Calculated properties

r2SCAN run on hexagonal MoP (No. 187), free-standing 3.02 nm thick (0001) film, 19 atomic layers, both faces Mo-terminated, with 5.5 N atoms/nm² adsorbed in an ordered layer on the top face (remark: this method missed its lab check on elements' work functions) finished: (Φ_top + Φ_bottom)/2 = 4.47 eV
PBEsol run on cubic Nb (No. 229), Mo on Nb's site at the 1/2⟨111⟩ edge dislocation, Burgers vector 1/2⟨111⟩, line along ⟨112⟩, glide plane (110), one defect per 8.0 Å of line (remark: the same calculation in r2SCAN missed its lab check in other metals; only the best place tried, as it's hardly bound or is repelled) finished: segregation energy to the dislocation, sign chosen so that positive means attraction = 0.01 eV
r2SCAN run on amorphous In-Ga mixed oxide with a molar In-to-Ga ratio of 1:2, O atom (bonded to 1 In and 2 Ga; 2.44 Å from the defect) at interstitial H (charge -1; as a hydroxyl; nearest metals Ga at 2.3 Å, Ga at 2.5 Å, In at 2.5 Å, Ga at 2.9 Å and In at 3.0 Å) (remark: such values missed their lab check; a learned potential made the glass; metals trap two of the electrons, and in HSE06 such forms are almost never as stable as charge +1; includes a lasting rearrangement of the glass; the sign means little, as η is near 1) finished: C_Q(¹⁷O) = 3.04 MHz, asymmetry parameter η of the electric field gradient tensor = 1
rev-vdW-DF2 run on gaseous VF5, from the crystal with space group Pnma, 8 formula units per primitive cell finished: lowest harmonic frequency = 112 1/cm
HSE06 run on zincblende Si0.5Ge0.5, Si vacancy complexed with a H interstitial defect, an ordered alloy, net spin 0 μB at charge +1 and 1 μB at charge 0 (remark: such barriers missed their lab check, and real ones can be far lower) finished: Marcus activation energy for electron capture by the defect in charge state +1 = 1.37 eV, classical barrier for hole capture at charge state 0 (configuration-coordinate diagram) = 0.00 eV, non-radiative hole-capture barrier by Marcus theory, starting from charge state 0 = 0.00 eV
r2SCAN+rVV10 run on isolated Ir adatom at a close-packed step edge of Au(100) (remark: this method missed its lab check on barriers; the adatom is metastable, as it's lower once it enters or rearranges the surface; it may sink or react before it hops; a lower route may have been missed; functionals disagree on its spin) finished: migration barrier along the step bottom, by hopping = 0.757 eV
r2SCAN+rVV10 run on a shorted capacitor of polar (Pca21) Hf0.5Zr0.5O2 (001) between O-ended RuO2(100) electrodes, 8 cation planes thick, ordered alloy, rutile RuO2 strained to fit the film, abrupt single-domain model, polarization counted from cubic fluorite, with 1/2 O removed and 1/2 F added for each outermost cation at its top interface (remark: not checked against measurements; an electrode reconstructed; an energy is sensitive to spin) finished: areal energy difference ΔE/A (polarised up minus polarised down) = 0.34 J m-2
r2SCAN run on arsenic vacancy (V_As) in the vicinity of the Al2O3/In0.5Ga0.5As(110) interface, 7.1 Å into the In0.5Ga0.5As from interface 1, the upper (110) face of In0.5Ga0.5As against Al2O3, at a site bonded to 2 Ga + 2 In (remark: one site in one model; one charge is only metastable; the same calculation in HSE06 missed its lab check) finished: (+1/0) charge transition level above the VBM of In0.5Ga0.5As = 0.46 eV, (+1/-1) charge transition level above the VBM of In0.5Ga0.5As = 0.35 eV, (0/-1) charge transition level above the VBM of In0.5Ga0.5As = 0.25 eV